Computed values

Formula	Symmetry	Case	Theory	Remark	Result
(101) face of alpha-cristobalite (SiO$_2$) bearing 4.9 OCH$_3$ groups per square nanometer	-	Br atom (bonded to C of the surface; accepting an H bond from O) of reacted HBr (split into CH3Br (with CH3 from the slab, with no bond to the surface) and H (on O)), coverage 0.61 per nm²	HSE06 ΔSCF on r2SCAN+rVV10 geometries	not checked against measurements; other products may be lower	core-level Br 3d5/2 binding-energy shift (relative to Br bonded to H in gaseous HBr) -1.95 eV
CH$_3$CH$_2$I(ads) → CH$_2$CH$_2$I(ads) + H(ads) on chd-precovered (1.9 nm⁻²) Ru(0001)	-	1.59 nm² cell, chd: 1,3-cyclohexadiene	r2SCAN+rVV10//rev-vdW-DF2	the same calculation in rev-vdW-DF2 missed its lab check on clean surfaces' barriers; only an estimate, as no saddle converged; a reactant or product has no intact minimum; further bonds break past the saddle	activation barrier from the adsorbed reactant 0.92 eV
monoclinic HfO$_2$	P2$_1$/c	lutetium at the hafnium position (Lu$_\text{Hf}$), charge 0, spin 1/2, about C1 symmetry, nucleus: O with 3 Hf at 2.04 to 2.20 Å, 2.69 Å from the atom with the most spin	HSE06	a lower, rearranged state exists	net p spin on the atom (in its PAW sphere) 0.057 electrons
initially bare β-Si3N4(10-10), then modified (added HF: 0.8 per nm²)	-	recoil ejection of H from the surface, kick along the outward normal to the H atom, which has 1 H-N bond to the surface and lies 1.33 Å below the highest atom, 1.32 nm² cell at 0 K, one trajectory after a recoil of 4.832 eV	r2SCAN molecular dynamics	-	kinetic energy of the H along the normal (at 1.9 fs) 2.95 eV; kinetic energy of the H along the normal (at 4.7 fs) 0.62 eV; kinetic energy of the H along the normal (at 12.92 fs) 0.14 eV; kinetic energy of the H along the normal (at 22.79 fs) 0.13 eV